Calculated properties

1. alpha-aluminum oxide, Na atom occupying an Al lattice site (NaAl), net spin 1 μB at charge -1 and 0 μB at charge -2: HSE06 (remark: such values missed their lab check) FWHM at 0 K of the luminescence from electron capture by a centre of charge -1 0.86 eV
2. V_N + 2H defect close to the interface of SiO₂ on the polar faces of GaN, 1.3 Å into the GaN from interface 1, the Ga face, (0001), of GaN against SiO2: r2SCAN (remark: one site in one model; the passivant doesn't stay bonded at the defect; the defect moves or rebonds away from this site; includes a wider rearrangement of the stack; its depth differs with its charge; the same calculation in HSE06 missed its lab check) ε(+5/+1) − E_VBM, GaN 0.76 eV
3. (111)-oriented CdF₂ surface, reaction Cd* + 2 F* + Zn(C2H5)2(g) → Cd vacancy + CdF(C2H5)(g) + ZnF(C2H5)(g) at a top Cd atom (originally bonded to 7 F), 1.50 nm² cell: ωB97M-V//r2SCAN+rVV10 (remark: r2SCAN+rVV10 missed its lab check on which materials etch) overall reaction energy, normalized per atom removed 4.00 eV
4. AlTi₂N [#194], vanadium diffusion by exchange with a vacancy, on Al's site, paired with a vacancy of Al: r2SCAN (remark: not checked against measurements) vacancy–solute binding energy, positive for attraction 0.03 eV
5. bare GaAs(110), I atom (in H2ISi; bonded to Si) of reacted SiH2I2 (split into H2ISi (on As) and I (on Ga)), coverage 0.74 per nm²: PBEsol ΔSCF on r2SCAN+rVV10 geometries (remark: not checked against measurements; other products may be lower) I 3d5/2 binding energy shift relative to I bonded to Si in gas-phase SiH₂I₂ -1.24 eV
6. an extra S atom in amorphous Ti37Al27C36, in one cell, at the most stable site, with nearby atoms Ti 2.41, Ti 2.45, Ti 2.47, Ti 2.52, Ti 2.57, Ti 2.66, Al 2.69, Ti 2.86 Å away, without zero-point energy: PBEsol on rescaled r2SCAN geometries (remark: not checked against measurements; a most stable site has a host atom moved to another place, and a lower one may have been missed; a learned potential made the glass) solution energy E_sol at the lowest-energy site (per atom, referenced to triplet S₂ gas) -2.17 eV
7. the second intermediate in the aqueous cleavage of the Si-O bond of Si(OH)F2-OSi(OH)3 (a cluster model of SiO2) by HF with HCl, 3 further explicit waters, etchant at 1 mol/L, its parts already together, associative path; at this point: adduct: ωB97M-V/SMD//B3LYP-D4 Si-O WBO (bond to leaving group) 0.42, charge of the central Si in Knizia's intrinsic atomic orbital scheme 2.04 e, IAO partial charge of the leaving oxygen atom -0.88 e
8. scandium trialuminide [#221], freestanding 1.3-nm-thick (110)-oriented thin film, 9 atomic layers, both faces Al-terminated, with 4.2 O atoms/nm² adsorbed in an ordered layer on the top face, 300 K, current along [001]: PBEsol on rescaled r2SCAN geometries (remark: not checked against measurements) ballistic conductance per unit width at E − EF = -0.2 eV 8.50 G₀/nm, ballistic conductance per unit width at E − EF = -0.1 eV 8.55 G₀/nm, ballistic conductance per unit width at E − EF = +0.1 eV 6.76 G₀/nm, ballistic conductance per unit width at E − EF = +0.2 eV 6.81 G₀/nm
9. bare Ge(100), with buckled dimers (p(2×2)), O atom (in MoO2; bonded to Mo) of the adsorbed product of the step MoO2Cl* → MoO2* + Cl* (earlier: MoO2Cl2 dissociates at its bond to Cl), coverage 0.78 per nm²: HSE06 ΔSCF on r2SCAN+rVV10 geometries (remark: its lab check passed, but had no case like this; the product may have lower forms; less sure, as electrons probably drifted into a level that the hole pulls down) O 1s core-level binding energy (CLBE, from the surface's pre-adsorption vacuum level, aligned to one measured peak) 534.68 eV
10. adsorbate-free β-Si₃N₄(101̄0), O atom (in C5H7O2; bonded to C, and to Si of the surface; one of 2 alike) of reacted acetylacetone (enol) (split into C5H7O2 (on Si) and H (on N)), coverage 0.76 per nm²: r2SCAN ΔSCF on r2SCAN+rVV10 geometries (remark: not checked against measurements; other products may be lower; less sure, as electrons probably drifted into a level that the hole pulls down) ΔBE(O 1s) relative to gas-phase acacH (O bonded to C) 1.87 eV, ΔEFS, final-state contribution to the O 1s BE shift relative to O bonded to C in gaseous acacH -1.14 eV
11. As on Ga's site with added H near the interface of Al2O3 on cation-terminated In0.5Ga0.5As(001), 9.3 Å into the In0.5Ga0.5As from interface 2, the lower cation-terminated (001) face of In0.5Ga0.5As against Al2O3: HSE06 (remark: one site in one model) net spin moment, q = 0 1 μB, peak single-atom spin from Hirshfeld population analysis, on As, in the 0 charge state 0.21 μB
12. Cu diffusion along the coincidence interface of Ru(0001) with Si-terminated 3C-SiC(111), matched at 4:3 surface cells, rotated by 30°, SiC strained by 1.4% and 1.4%: PBEsol (remark: the same calculation in r2SCAN missed its lab check; an idealized interface; metastable, as the host can rebuild around the defect) relative energy of the Cu interstitial or interstitialcy, referenced to the most stable Cu state there 2.84 eV
13. gaseous AsEt2, name: diethylarsenic: binary-encounter-Bethe (BEB) theory on G0W0 levels//ωB97X-D3(BJ) (remark: not checked against measurements) total electron ionization cross section at 8 eV 0.00985 Å², total electron ionization cross section at 10 eV 0.470 Å², total electron ionization cross section at 12 eV 1.35 Å², total electron ionization cross section at 15 eV 3.23 Å², total electron ionization cross section at 20 eV 7.14 Å², total electron ionization cross section at 30 eV 12.5 Å²
14. clean AlN(101̄0) surface, C atom (bonded to H, 2 C and Ru; one of 7 alike) of intact adsorbed Ru(EtCp)2, coverage 0.59 per nm²: PBEsol ΔSCF on r2SCAN+rVV10 geometries (remark: its lab check passed, but had no case like this; partly dissociated, with a bond stretched by over 18%) C 1s core-level binding energy (CLBE, from the surface's pre-adsorption vacuum level, aligned to one measured peak) 289.50 eV
15. ruthenium monosilicide [#221], interstitial Ni diffusion: r2SCAN Bader atomic charge of nickel in the transition-state configuration -0.88 e, local magnetic moment on Ni in the transition state 0 μB, saddle-point relaxation volume 20.3 Å3, shortest Ni-Si interatomic distance at the saddle point 1.98 Å, shortest Ni-Ru interatomic distance at the saddle point 2.19 Å
16. baddeleyite-type hafnia, Li-Y pair (Liᵢ–Y_Hf), charge +1, spin 1/2, about C1 symmetry, nucleus: O with 3 Hf at 2.03 to 2.18 Å, 2.75 Å from the atom with the most spin: HSE06 (remark: a lower, rearranged state exists) isotropic part of the ¹⁷O hyperfine tensor -9.10 MHz, electron–nuclear dipolar coupling constant T for ¹⁷O (A∥ = A_iso + 2T) -8.51 MHz, local spin population from Voronoi analysis 0.047 electrons, l = 0 projected spin population in the atom's PAW sphere 0.001 electrons, p-orbital spin population in the atom's PAW sphere 0.044 electrons
17. α-cristobalite SiO2(101) with 4.9 single silanols per nm², reaction O-Ta(NMe2)4* + H2O + H2O → O-Ta(NMe2)3(OH)* + HNMe2 + H2O (co-reactant's ligand exchange; following O-H* + Ta(NMe2)5 → O-Ta(NMe2)4* + HNMe2; the grafted Ta is bonded to one O of the surface), 1.63 nm² cell: HSE06-D3(BJ)//r2SCAN+rVV10 with a ωB97M-V cluster correction (remark: not checked against measurements) binding energy of both co-adsorbed molecules before reaction, negative if bound -1.17 eV, energy of reaction ΔEr (reactants and products both separated) -0.45 eV, net energy change for adsorption plus surface reaction, starting from separated reactants and excluding product desorption -1.72 eV, ΔE_des of both gas products 1.26 eV
18. the reaction MoH2Cp2* → MoHCp2* + H* on Si-terminated Mo5Si3(110): optB88-vdW//rev-vdW-DF2 (remark: the same calculation in rev-vdW-DF2 missed its lab check) energy barrier for the surface reaction from the adsorbed initial state 0.22 eV, Ea,app (from the gas-phase reactant) -1.42 eV
19. reaction Hf(CH3O)(MeCp)2(NH)* → Hf(CH3O)(MeCp)2* + NH* on Hf/N-terminated HfN(100): harmonic transition-state theory on RPBE//rev-vdW-DF2 log10 of the forward rate constant in s⁻¹ at 200 °C -3.1, log10 of the forward rate constant in s⁻¹ at 300 °C -0.5, log10 of the forward rate constant in s⁻¹ at 400 °C 1.3, log10(k_rev/s⁻¹) at 300 °C, per site at unit coverages 7.7
20. bond-breaking step that turns adsorbed CH₂CNH into adsorbed CH₂CN plus hydrogen adatom on Al/Ru-terminated RuAl(110): harmonic transition-state theory on optB88-vdW//rev-vdW-DF2 (remark: the same calculation in rev-vdW-DF2 missed its lab check on barriers) log10 of the forward rate constant in s⁻¹ at 200 °C 0.9, log10 of the forward rate constant in s⁻¹ at 300 °C 3.1, log10 of the forward rate constant in s⁻¹ at 400 °C 4.7, log10(k_rev/s⁻¹) at 300 °C, per site at unit coverages 1.8, common logarithm of the reaction probability per molecule striking the surface from the gas at 300 °C 0.0
21. T-phase (P42/nmc) ZrO₂ (101) film with 6 layers of metal ions and vacuum on both sides, indexed on a 3.6 × 3.6 × 5.2 Å cell, bare, doped with 1 Hf for Zr per 45 Å² cell, dopants in the second cation layer: r2SCAN on r2SCAN+rVV10 geometries (remark: the same calculation in r2SCAN+rVV10 missed its lab check) segregation energy from the film's middle (negative if favorable) -0.008 eV per Hf
22. Si(001)-2×1 with all other surface sites capped by H, band of the antisymmetric Si-H stretch of SiH3 bonded to Ge (2 modes per cell) at the reacting site after the step SiH3CH3(g) → SiH3* + CH3* (at the two atoms of one dimer (bare Si and bare Ge)), 2.4 nm² cell: r2SCAN+rVV10 (remark: the product may have lower forms) harmonic wave number of the lowest-energy mode in the band 2210 cm⁻¹, harmonic wave number of the uppermost mode in the band 2217 cm⁻¹
23. wurtzite InN [P63mc], interstitial Mn, with the pure elements as reservoirs: r2SCAN with HSE06 band edges (remark: an unsure finite-size correction; a lower state may be missing; not checked against measurements) formation energy for EF in the middle of the band gap -0.15 eV, energetically most favorable charge state, Fermi level halfway between VBM and CBM 2 e
24. h-BN [P63/mmc], Al on B's site next to N on B's site, at the measured lattice, charge +1, spin 1/2, about C1 symmetry, nucleus: N with 3 N at 1.34 to 1.40 Å, part of the defect and with the most spin: r2SCAN on HSE06 geometries ¹⁴N NQCC -5.83 MHz, local spin population from Voronoi analysis 0.444 electrons